Task: estimate the PBE result for LiAgF2 in R-3m (-1% uniaxial strain along [1-100]).
Answer: a 3.023 Å, length of lattice vector c 18.91 Å, crystal density 5.053 g/cc, mean nearest-neighbour (NN) spacing 2.051 Å, minimum first-shell coordination distance d_min of F 2.041 Å and distance from F to its farthest first-shell neighbor 2.079 Å